Simulation summary

Calculations on platinum incorporated on the palladium sublattice (Pt_Pd) in PdNi₃GeSi (P3m1) (1/6 substitution) with r²SCAN yield a DOS within ~0.4 eV of E_F of 0.483 states/eV per atom.

Calculations on a neutral hafnium-on-titanium antisite (Hf_Ti) (site 2 of 3) in HfTi₅N₆ (P4/mmm) (48-site supercell) with r²SCAN yield a DOS within ~0.4 eV of E_F of 0.401 states/eV per atom.

With GGA-PBEsol, we obtain for SrZn₂ (P6₃/mmc) a DOS within ~0.4 eV of E_F of 0.525 states/eV per atom.

With r²SCAN, we obtain for gold incorporated on the palladium sublattice (Au_Pd) (site 2 of 4) in Pd₉Cu₂Bi (P4/mmm) (1/18 substitution) a DOS within ~0.4 eV of E_F of 0.752 states/eV per atom.

With DFT-LDA, we obtain for Ta₃MoRh₂Co₂ (Fmm2) a DOS within ~0.4 eV of E_F of 0.855 states/eV per atom.

Calculations on Sb substituting for Pd in PdIn (Pm-3m) (1 in 16) with MS0 yield a DOS within ~0.4 eV of E_F of 0.326 states/eV per atom.

Calculations on iridium incorporated on the platinum sublattice (Ir_Pt) in PtPd₃P (C2/m) (1/6 substitution) with SG4 yield a DOS within ~0.4 eV of E_F of 0.532 states/eV per atom.

Calculations on a neutral Mg interstitial in Mg2In9Ga (P4/mmm) (24-atom cell) with mBEEF yield a DOS within ~0.4 eV of E_F of 0.370 states/eV per atom.

With r²SCAN, we obtain for CuCoAs (P4/nmm) a DOS within ~0.4 eV of E_F of 0.578 states/eV per atom, a degree of spin polarisation around E_F of 21.24 % and a maximum local spin moment of 0.620 μ_B.

Calculations on a neutral Nb vacancy in NbMoN2 (Pmma) (32-atom cell) with GGA-PBEsol yield a DOS within ~0.4 eV of E_F of 0.395 states/eV per atom.

With HSE03, we obtain for a neutral vacancy on the tungsten sublattice (V_W) (site 1 of 2) in hP16-tungsten triboride (P6₃/mmc) (48-site supercell) a DOS within ~0.4 eV of E_F of 0.229 states/eV per atom.

With GGA-PBEsol, we obtain for indium incorporated on the iridium sublattice (In_Ir) in L12 NbIr₃ (1/24 substitution) a DOS within ~0.4 eV of E_F of 0.417 states/eV per atom.